Calculated properties

| Compound | System | Theory | Remark | Log10 of the net rate per site in s⁻¹, ignoring competing reactions (150 °C) | Log10 of the net rate per site in s⁻¹, ignoring competing reactions (250 °C) | Log10 of the net rate per site in s⁻¹, ignoring competing reactions (350 °C) |
|---|---|---|---|---|---|---|
| bare Ru(0001) | reaction RuO4 → RuO3* + O* at a full inhibitor layer of 1,2,4-triazole (bound by triazole → C2H3N3*; 3.8 per nm²), 1.57 nm² cell, gas at 10 Pa | transition-state theory on r²SCAN+rVV10 | not checked against measurements; no saddle was found; the product can fall back, so it assumes a further step that takes 1 s; the products lie above the transition state; with estimated vibrations | -3.5 | -2.9 | -2.4 |